Computed values

At the rev-vdW-DF2//r²SCAN+rVV10 level, the reaction SiH3Cl(g) → SiH3* + Cl* (dissociative adsorption) at two bonded surface atoms (bare Si and bare Si) on otherwise H-saturated Si(110) (in-plane supercell area 1.25 nm²) (remark: r2SCAN+rVV10 missed its lab check on barriers) shows an E_a from the adsorbed state of 0.16 eV, a TS energy vs. separated reactants of -0.23 eV, an activation energy for the back reaction of 1.98 eV and a max(E_j − E_i) over all states i and later states j of the reaction path of 0.16 eV.

At the r²SCAN+rVV10 level, the etch step (*O)2Si(OH)2 + HBr(g) → (*O)2SiBr(OH) + H2O(g) (HBr replacing OH) on OH-terminated α-quartz SiO2(0001) (9.7 geminal silanols/nm²) (1.44 nm² slab cell) (remark: this method missed its lab check on barriers) shows an E_a from the adsorbed state of 0.98 eV, an E_TS relative to the separated reactants of 0.70 eV, a backward barrier from the adsorbed product state of 0.42 eV and an overall activation energy with desorption included, taken as the largest climb from any state to a later one of 0.98 eV.